When Ga₈CoY₂ (P4/mmm, No. 123) (-1% uniaxial deformation along [001]) is calculated with r2SCAN, the near-Fermi-level density of states (DOS, window half-width ≈ 0.4 eV) is 0.325 states/eV per atom, the strain energy E_s is 0.926 meV/atom and the uniaxial stress (tension positive) is -1.487 GPa.